r²SCAN predicts that V/CdSe(0001) has an interfacial energy γ of 0.04 J/m^2. r2SCAN+rVV10 with HSE06 band edges gives FeCo(110)/LaFeO3(100) (remark: this method failed a lab check: a barrier's change between two metals on one substrate) an n-SBH of 1.05 eV and a p-SBH of 2.61 eV. r2SCAN+rVV10 predicts that ScNbO4(010) deposited on BaNiO3(11-20) has a work of separation W_sep of 1.39 J/m^2, a closest atomic contact across the interface of 2.17 angstrom and an interfacial dipole shift of 1.12 eV. r²SCAN predicts that amorphous Sc0.6La0.4O1.5 on 4H-SiC (remark: a learned potential made the glass) has a gate insulator density ρ_ins of 4.844 g/cm3 and an ion-clamped dielectric constant of the insulator of 4.187. r2SCAN with HSE06's opening gives a-SiO2/largely crystalline HfO2 with a layer of (Pr,Zr)Ox, Pr:Zr = 50:50 (remark: a learned potential made the glass; 4f levels left out) a calculated band gap of the slab of 5.071 eV. r2SCAN+rVV10 with HSE06 band edges predicts that FeGa3(001) on a ScN(100) substrate has a valence band offset Ev(FeGa3) − Ev(ScN) of 0.52 eV and a conduction band offset Ec(FeGa3) − Ec(ScN) of 0.51 eV. r2SCAN+rVV10 with HSE06 band edges gives AgAlS2(110) on an AuI(001) substrate a valence band offset Ev(AgAlS2) − Ev(AuI) of -1.64 eV and a conduction band offset Ec(AgAlS2) − Ec(AuI) of -0.55 eV. r2SCAN+rVV10 gives Cmce CoGe2(110) on P42/mbc PdSe(001) (remark: this method failed a lab check: work of separation) a work of separation W_sep of 1.98 J/m^2. r2SCAN with hybrid band edges predicts that amorphous Zn0.6Ti0.4O1.4 on 4H-SiC (remark: a learned potential made the glass) has a ΔEv (hole barrier) of 1.814 eV. r2SCAN+rVV10 with HSE06 band edges predicts that RuSi(100) on a CaSe(100) substrate has a valence band offset Ev(RuSi) − Ev(CaSe) of 1.07 eV and a conduction band offset Ec(RuSi) − Ec(CaSe) of -1.08 eV. r2SCAN+rVV10 gives trigonal GeO2(10-11) deposited on Ag2O(100) a closest atomic contact across the interface of 1.72 angstrom and an interfacial dipole shift of 1.28 eV. r2SCAN+rVV10 predicts that Pnma Cd2GeAs4(001) on Pca21 HfO2(100) has a work of separation W_sep of 0.64 J/m^2, a closest atomic contact across the interface of 2.45 angstrom and an interfacial dipole shift of -0.50 eV. HSE06 predicts that AgGaTe2(110) on an AgAlTe2(110) substrate, lattice match 4 (remark: this method missed its lab check) has a valence band offset Ev(AgGaTe2) − Ev(AgAlTe2) of 0.18 eV and a conduction band offset Ec(AgGaTe2) − Ec(AgAlTe2) of -0.71 eV. r2SCAN+rVV10 predicts that CoSi2(110) deposited on SrTa2O6(001) (remark: this method failed a lab check: work of separation) has a work of separation W_sep of 1.52 J/m^2. r2SCAN+rVV10 gives Fm-3m KCl(110) on P-4m2 Ga2AsP(112) [zincblende (110)] a work of separation W_sep of 0.31 J/m^2, a closest atomic contact across the interface of 2.32 angstrom and an interfacial dipole shift of -1.14 eV. a dielectric-dependent hybrid + spin-orbit coupling predicts that a β-(AlxGa1−x)2O3 (x = 0.375)/β-(AlxGa1−x)2O3 (x = 0.25) heterostructure (substrate: β-Al1.5Ga0.5O3(−201)) has a conduction band offset Ec(β-Al0.5Ga1.5O3) − Ec(β-Al0.75Ga1.25O3) of -0.256 eV, a calculated energy gap of β-Al0.75Ga1.25O3 of 6.102 eV and a calculated energy gap of β-Al0.5Ga1.5O3 of 5.748 eV.